Calculated properties

Nb2O5 (niobium(V) oxide) (#59) was studied in DFT (PBEsol), where its lowest q = 0 optical phonon frequency ν_opt (minus sign if imaginary) equals 37.40 cm^-1.
W3NbS2Se6 (#6) was studied in GFN1-xTB (tight binding), where its lowest q = 0 optical phonon frequency ν_opt (minus sign if imaginary) equals 21.39 cm^-1.